Calculated properties

Task: estimate the RPA@r2SCAN result for Na2HOCl [P4mm, tetragonal].
Answer: formation energy from the elements -1.73 eV atom⁻¹

Q: What does DFT (PBEsol) give for NaTaO2 [P63/mmc] (remark: without LO-TO splitting)?
A: The highest optical phonon frequency at Γ is 660 cm⁻¹.

Q: What does Stillinger-Weber (force field) give for Cd4Zn2SeTe5 [P3m1, trigonal] (+3% equibiaxial strain in (0001)) (remark: without LO-TO splitting)?
A: The highest optical phonon frequency at Γ is 277 cm⁻¹.

Task: estimate the SevenNet-l3i5 (machine-learned potential) result for TaB4 [P63/mmc, hexagonal] (remark: without LO-TO splitting).
Answer: highest optical phonon frequency at Γ 955 cm⁻¹

Q: What does DD-r2SCANH give for Sn2SrBaSe4 [P2/m, monoclinic]?
A: The theoretical electronic band gap is 1.83 eV.

Q: What does DFT (r2SCAN) give for PbSiGe6 [I-4, tetragonal] (biaxially strained by +3% in the (001) plane, cell otherwise fixed)?
A: The average nearest-neighbour interatomic distance is 2.525 Å, the min. Pb–1NN distance is 2.724 Å and the distance from lead to the furthest atom in its first coordination sphere is 2.724 Å.

Q: What does BEEF-vdW give for gamma AlTi?
A: The lowest optical phonon frequency at Γ (imaginary shown as negative) is 265.0 cm⁻¹.

Task: estimate the GW (G₀W₀@HSE06) result for Ga5C3N [P63mc, hexagonal].
Answer: theoretical electronic band gap 1.48 eV